Calculated properties

With r2SCAN, we obtain for the (010) surface of CoNi5Zn6 in Cmmm (5.8 Å film) a mean NN distance of 2.428 Å, a vertical distance between the film's topmost and bottommost nuclei of 4.119 Å and a minimum distance between any two atoms of 2.385 Å. Calculations on Cl at the O position (6-fold site) in K₃NO₃ in I4cm, No. 108 (substitution level 1/12) with HSE06 (remark: doubtful: it includes the strain energy of another functional's geometry) yield a ΔE_sub of -1.1 eV. With HISS+SOC, we obtain for the (11-20) surface of InAsF6 in R-3 (11.4 Å film) an electron affinity χ of 3.2 eV. Calculations on the (100) surface plane of V₅TaC₄ in C2/m, No. 12 (film thickness 6.1 Å) with WC yield a D(E) averaged from about 0.2 eV below to about 0.2 eV above EF of 1.038 states/eV per atom.